At the DD-PBE0 on HSE06 geometries level, a zirconium–hydrogen defect pair (Zr_Al–Hᵢ) in wurtzite AlN [P6₃mc, #186] (charge +1, spin 1/2, about Cs symmetry, nucleus: Al with 4 N at 1.88 to 1.90 Å, 3.63 Å from the atom with the most spin) (remark: this charge is never the stable one; the isotropic part lacks core polarization) shows an isotropic component of the aluminum-27 hyperfine interaction of 8.40 MHz and a b(²⁷Al) = (A∥ − A_iso)/2 of 0.84 MHz.

At the B3LYP-D4/C-PCM level, TS1 for Ta-O cleavage of TaO(OH)₂-OTaO(OH)₂ (Ta₂O₅ cluster model) by aqueous F⁻ (no further explicit waters, etchant at 1 mol/L, a path on which the metal first binds the new group; at this point: Ta-F forms) shows a Ta(central)–O(leaving) bond length of 1.942 Å, a magnitude of the unstable-mode frequency of 109 1/cm, a r(Ta–F, forming) of 2.953 Å and a bond angle between the attacking and departing groups of 81 degrees.

At the HISS level, an O vacancy with added NH near the interface of amorphous HfO2 on amorphous SiO2 (5.5 Å into the amorphous SiO2 from interface 1) (remark: one site in one model; the same calculation in HSE06 missed its lab check) shows a (+2/+1) charge transition level above the VBM of amorphous HfO₂ of 0.63 eV and a (+1/0) charge transition level above the VBM of amorphous HfO₂ of 1.27 eV.

At the r²SCAN+rVV10//rev-vdW-DF2 level, N adatom on Ir(111) with a preadsorbed N,N′-dimethylacetamidinate coverage of 2.5 nm⁻² (1.61 nm² cell, Me-amd: N,N'-dimethylacetamidinate) (remark: the same calculation in rev-vdW-DF2 missed its lab check on clean surfaces) shows a reaction energy of formation from gaseous NH₃ and gaseous H₂ of 0.54 eV.

According to rev-vdW-DF2, Mo((CH3)3CN)2(N(CH3)2)2 adsorbed on Si-terminated tetragonal MoSi2(112) precovered with 4.8 CH3 per nm² (1.65 nm² cell) (remark: this method missed its lab check on clean surfaces) has a surface binding energy of the adsorbate, Eb (negative if bound) of -0.58 eV.

According to HSE06 on r²SCAN geometries, an In atom (bonded to 6 O; 2.98 Å from the defect) at interstitial H (charge +1; as a hydroxyl; nearest metals In at 2.4 Å, In at 2.4 Å, In at 2.7 Å, Ga at 2.7 Å and Ga at 2.9 Å) in a-InGaO (In:Ga = 2:1) (remark: such values missed their lab check, which had only other elements; a learned potential made the glass) has a ¹¹⁵In quadrupole coupling C_Q (eQV_zz/h) of 130 MHz.

At the r2SCAN level, lanthanum-site chromium (Cr_La) in hexagonal La₂O₃ [P3̄m1, #164] (net spin moment: 1 μB for charge +2, 2 μB for charge +1) shows a mass-weighted lattice relaxation ΔQ between the +2 and +1 charge states of 2.63 amu^½ Å and a largest atom displacement on changing charge state, +2/+1 of 0.16 Å.

According to a mean-field microkinetic model on rev-vdW-DF2 (worse than guessing on published processes), thermal ALD of Ti5Si3 on Si/Ti-terminated Ti5Si3(0001) from TiCpCl3, then SiH4 (doses: 10 Pa for 2 s then 100 Pa for 10 s, with 5 s purges) (remark: this model missed its lab check; the model has no sink for the precursor's carbon, so any that stays limits growth; no growth of Ti5Si3; that may be false, as this functional puts deposition too far uphill) has a net growth per cycle of silicon at a deposition temperature of 100 °C of 0.00 atoms/nm² and a net growth per cycle of titanium at a deposition temperature of 100 °C of 0.00 atoms/nm².

At the DD-r²SCAN level, Ta on Hf's site in HfZrO4 [Pc] (net spin 2 μB at charge -1 and 1 μB at charge -2) (remark: one charge is never the lowest (negative U)) shows a mass-weighted lattice relaxation ΔQ between the -1 and -2 charge states of 8.38 amu^½ Å and a largest atom displacement on changing charge state, -1/-2 of 0.53 Å.

According to PBEsol on HSE06 geometries, As on Ga's site next to Ga on As's site in zinc-blende GaAs [F-43m] (charge -1, spin 1/2, about C3v symmetry, nucleus: Ga with 3 Ga at 2.39 Å and 1 As at 2.49 Å, part of the defect, 4.03 Å from the atom with the most spin) (remark: this charge is never the stable one; the isotropic part lacks core polarization) has an isotropic hyperfine parameter a(⁶⁹Ga) of -7.48 MHz and a ⁶⁹Ga anisotropic hyperfine parameter b (A∥ = a + 2b) of 9.02 MHz.

According to ωB97M-V/C-PCM//B3LYP-D4, Si–Ge bond oxidation by aqueous H₂O₂/NH₃ in the SiH(GeH₃)₂-GeH₃ cluster model of SiGe (stepwise oxidation by 1 molar preassociated etchant with 3 added explicit waters) (remark: this method missed its lab check; ωB97M-V's barriers for Ge and SiGe are far above those from measured etch rates) has a Gibbs energy of activation at 25 °C taken as the largest increase from the reactants or any preceding minimum of 83.0 kJ mol⁻¹ and a common logarithm of the transition-state theory (TST) rate per bond per second with 1 molar pre-associated etchant at 25 °C of -1.8.

At the r2SCAN level, a Si dangling bond (backed by two N and one O) with added NH2 near the interface of Si4O5N2 on Si(001) (4.1 Å into the amorphous Si4O5N2 from interface 1) (remark: one site in one model; the site was built around H, so may be tight; a lower structure may be missing; the passivant also bonds to other atoms; not checked against measurements) shows a binding energy (positive if bound) relative to a free NH₂ radical, charge 0 before and after of 2.78 eV, a binding energy (positive if bound) relative to a free NH₂ radical, Fermi level at the VBM of Si of 2.78 eV, a NH₂ binding energy vs. the free radical, positive when bound, EF at Si mid-gap of 2.78 eV and an Eb (>0 bound, free NH₂ radical reference) with EF at the CBM of Si of 2.78 eV.

At the r2SCAN level, the nearest metal to an H on metal at an O vacancy holding two H (charge 0) in amorphous InGaZnO4 (cooled at 3 K/ps) (remark: such values missed their lab check, which had only other elements; a learned potential made the glass; some sites include a lasting rearrangement of the glass) shows a 7-site mean of the magnitude of C_Q = eQV_zz/h for In-115 where the atom in question is In of 310 MHz, a smallest absolute ¹¹⁵In quadrupole coupling constant C_Q among 7 sites where the atom is In of 155 MHz, a max abs(C_Q) for ¹¹⁵In over 7 sites where that atom is In of 401 MHz and a SD (1σ) of abs(C_Q) for ¹¹⁵In over 7 In sites of 91 MHz.

At the G0W0@ωB97X-D3(BJ)//ωB97X-D3(BJ) level, gaseous BBr2 (name: boron dibromide) (remark: not checked against measurements) shows an EB of occupied level 7 (numbered from the HOMO, degenerate levels grouped) of 13.8 eV, an EB of occupied level 8 (numbered from the HOMO, degenerate levels grouped) of 14.1 eV, an EB of occupied level 9 (numbered from the HOMO, degenerate levels grouped) of 16.2 eV, an EB of occupied level 10 (numbered from the HOMO, degenerate levels grouped) of 16.8 eV, an EB of occupied level 11 (numbered from the HOMO, degenerate levels grouped) of 24.8 eV and an EB of occupied level 12 (numbered from the HOMO, degenerate levels grouped) of 25.6 eV.

At the RPBE//rev-vdW-DF2 level, the reaction Ni(CO)2* → Ni(CO)* + CO* on Al-terminated NiAl(100) shows an energy barrier for the surface reaction from the adsorbed initial state of 0.73 eV.

At the DD-PBE0 on HSE06 geometries level, a tungsten–oxygen defect pair (W_Hf–Oᵢ) in monoclinic HfO₂ (charge -1, spin 1/2, about C1 symmetry, nucleus: O with 1 W at 2.05 Å, 2 Hf at 2.06 to 2.09 Å and 1 O at 2.33 Å, 2.05 Å from the atom with the most spin) shows a ¹⁷O isotropic hyperfine coupling constant of -0.98 MHz, an anisotropic ¹⁷O hyperfine coupling constant b (A∥ = a + 2b) of -3.62 MHz and an atomic spin population (Voronoi partitioning) of 0.018 electrons.

According to G0W0@ωB97X-D3(BJ)//ωB97X-D3(BJ), gaseous PClBr2 (name: dibromochlorophosphine) has an EB of occupied level 7 (numbered from the HOMO, degenerate levels grouped) of 13.8 eV, an EB of occupied level 8 (numbered from the HOMO, degenerate levels grouped) of 14.5 eV, an EB of occupied level 9 (numbered from the HOMO, degenerate levels grouped) of 14.9 eV and an EB of occupied level 10 (numbered from the HOMO, degenerate levels grouped) of 19.4 eV.

At the PBEsol ΔSCF on r²SCAN+rVV10 geometries level, a C atom (in C13H17O4Zr; bonded to H, 2 C and Zr; C-C 1.49 to 1.53 Å, C-Zr 2.30 Å) of the adsorbed product of the step O-Zr(MeCp)2(OMe)* + O3 → O-Zr(MeCp)(OMe)(MeCpO3)* (earlier: Zr(MeCp)2Me(OMe) binds at O-H and loses Me as CH4) on α-cristobalite SiO₂(101) slab with single (Q3) silanols at a coverage of 4.9 nm⁻² (adsorbed at a surface density of 0.61 × 10¹⁴ per cm²) (remark: not checked against measurements; the product may have lower forms) shows a core-level C 1s binding-energy shift (relative to C bonded to H, 2 C and Zr in gaseous Zr(MeCp)2Me(OMe), a mean over 4 such atoms) of -0.06 eV.

At the r2SCAN level, a scandium–fluorine defect pair (Sc_Si–Fᵢ) in 4H-SiC (4H polytype, charge 0, C1 symmetry, atom: the defect's F, with 1 C and 1 Sc as neighbours) shows a single-atom spring constant k_max along the stiffest direction with all other atoms clamped of 50.1 eV/Å², an intermediate principal value of the onsite force-constant tensor Φii (all other atoms clamped) of 1.93 eV/Å² and a self-force constant along the softest principal axis with the rest of the lattice frozen of 1.21 eV/Å².

According to r²SCAN+rVV10 with HSE06 band edges, germanium-site lanthanum (La_Ge) in triclinic ordered GeSe₀.₂₅S₀.₇₅ [P1̄, #2] (ordered alloy, 2i site, 3 S neighbors at 2.44 Å on average, most favorable growth conditions for the defect, Δμ_La = -5.67 eV, Δμ_Ge = 0 eV relative to the elements) (remark: not converged with the cell's size; not checked against measurements) has an energy of formation for net charge +1 with the electron chemical potential at the VBM of 0.40 eV and an E_form (EF at midgap) of 1.21 eV.

According to HSE06 on r²SCAN+rVV10 geometries, the P21/c monoclinic phase of ZrO₂ with Si dopants on 6.25% of cation sites and Ce co-dopants on 6.25% (no applied stress, one SQS realization with cell contents Zr₂₈Si₂Ce₂O₆₄) (remark: not checked against measurements; the monoclinic phase is strongly distorted) has a calculated band gap (counting any defect levels) of 3.99 eV.

According to HSE06 (partly with r²SCAN force constants) + T-matrix and Boltzmann transport, interstitial nitrogen (Nᵢ) in alpha-Al₂O₃ (q = +3, n_def = 1 × 10²⁰ cm⁻³, no scattering by free carriers) (remark: the same calculation in r2SCAN missed its lab check on dopants that give free carriers; the defect's scattering is probably a little low) has a 300 K lattice thermal conductivity k⊥c of 26.2 W m⁻¹ K⁻¹ and a lattice contribution to the thermal conductivity in the c direction at 300 K of 27.9 W m⁻¹ K⁻¹.

At the RPBE//r²SCAN+rVV10 level, the etch step (*Si)2(*SiH)Si• + F2(g) → (*Si)2(*SiH)SiF + F(g) (the dangling bond taking F from F2) on Si(100)(2×1) with two H atoms per dimer (one on each Si) (in-plane cell area of 1.18 nm²) (remark: r2SCAN+rVV10 missed its lab check on barriers; no saddle was found; other bonds change too; semilocal DFT tends to lower or remove radicals' barriers) shows an overall Ea (max. rise from any state to a later one, incl. desorption) of 3.58 eV.

According to rev-vdW-DF2, an ordered monolayer of C6H6O (R-OH → RO* + H*, R = phenyl, H* on a surface anion) on bare anatase TiO2(101) (3.45 molecules per nm², 2 per cell) (remark: this kind of calculation missed its lab check; such tilts were far too large) has a mean polar angle of the tail axes w.r.t. the surface normal of 37.5 degrees.

According to LAK with a full core hole on r²SCAN geometries, an O atom (neighbours Ga at 1.91 Å (which has 5 O), Ga at 1.92 Å (5 O), Zn at 2.02 Å (5 O); 2.94 Å from the defect) at an O vacancy (charge 0; the missing O was bonded to 2 Ga and 2 Zn; nearest metals Ga at 1.5 Å, Ga at 1.7 Å, Zn at 2.5 Å, Zn at 2.6 Å and Ga at 3.3 Å) in a-GaZnO (Ga:Zn = 5:1) (broadening width 1 eV, energies corrected to reproduce the experimental peak in ZnO) (remark: not checked against measurements; a learned potential made the glass) has a σ_peak (O K-edge absorption, 1st of 3 peaks) of 1.09 Mb, an O K-edge absorption cross section at the 2nd of 3 peaks of 0.62 Mb and an O K-edge XANES intensity at the top of peak 3 of 3 (as a cross section) of 0.72 Mb.

At the level of a mean-field microkinetic model on r²SCAN+rVV10//rev-vdW-DF2 (worse than guessing on published processes), thermal ALD of ruthenium films on Ru(101̄1) from the amidinate precursor Ru(Me-amd)2(CO)₂ with B₂H₆ as the second reactant (doses: 10 Pa for 2 s then 100 Pa for 10 s, with 5 s purges, Me-amd: N,N'-dimethylacetamidinate) (remark: this model missed its lab check; the precursor already loosens a ligand as it lands; the model has no sink for the precursor's carbon, so any that stays limits growth; no growth of Ru, with solid B favoured; that may be false, as this functional puts deposition too far uphill) shows a net growth per cycle of ruthenium at a deposition temperature of 200 °C of 0.00 atoms/nm², a net growth per cycle of ruthenium at a deposition temperature of 300 °C of 0.00 atoms/nm² and a net growth per cycle of ruthenium at a deposition temperature of 400 °C of 0.00 atoms/nm².

At the r²SCAN+rVV10//rev-vdW-DF2 level, CH₃C(C)CH* → CH₃CC* + CH* on Al/Ru-terminated RuAl(110) (remark: not checked against measurements; the slab's lower magnetic state isn't used) shows a reaction energy relative to isolated adsorbed species, without coadsorbate interactions of -0.44 eV.

According to ωB97M-V//ωB97X-D3(BJ), gaseous Ti(OMe)4(OMe2) (name: (dimethyl ether)tetramethoxotitanium) has a contribution of oxygen 2p atomic orbitals to the molecular orbital that loses an electron on vertical ionization of 80 %, a contribution of hydrogen 1s atomic orbitals to the molecular orbital that loses an electron on vertical ionization of 13 %, a contribution of carbon 2p atomic orbitals to the molecular orbital that loses an electron on vertical ionization of 5 % and an RMS radius of the vertically ionized orbital of 2.1 Å.

At the PBEsol level, layered hexagonal (held flat) AlN with Mg on 16.7% of the cation sites and Zr on 16.7% of the cation sites (clamped to the wurtzite phase's (0001) plane at -3% biaxial strain, one quasi-random Al32Mg8Zr8N48 cell) (remark: the same calculation in HSE06 missed its lab check) shows a calculated band gap (counting any defect levels) of 0.99 eV.

According to DD-r²SCAN, vanadium (V, which isn't a vacancy) on Sn's site in rutile SnO2 [P42/mnm] (in its lowest form at each charge) (remark: not checked against measurements) has a V_rel (q = +1, EF = VBM) of -8.1 Å³, a defect relaxation volume in charge state +1 at EF = E_CBM of 0.5 Å³, a change in formation energy per unit tensile biaxial strain in the (001) plane for charge state +1 with the Fermi level at the valence band maximum of 107 meV/% and a strain derivative of the defect formation energy under uniaxial tension along [100], charge state +1, Fermi level at the VBM of 21 meV/%.

At the RPBE on r²SCAN geometries level, interstitial Sn in amorphous Ni₅₀Ta₅₀ (atom relaxed after insertion at the largest voids, unweighted mean over sites) (remark: not checked against measurements; a learned potential made the glass) shows a solution energy referenced to bulk Sn of 0.84 eV.

According to r2SCAN, anatase TiO2 (I41/amd) with Ce on 3.12% of the Ti sites (9.1×10²⁰ cm⁻³) (periodic array of neutral dopants, at the undoped r2SCAN lattice, no spin-orbit coupling) (remark: not checked against measurements) has a v_doped/v_undoped (conduction band velocity, supercell folding corrected, at the filling level for one electron per dopant) of 0.79, an unfolded conduction band (CB) weight at the Fermi level for an electron density equal to the dopant density of 74 %, a contribution of cerium orbitals to the conduction band at the hypothetical Fermi surface for one electron per dopant of 19 % and a replaced-atom character of the undoped conduction band at the energy corresponding to a filling of one electron per dopant of 3.0 %.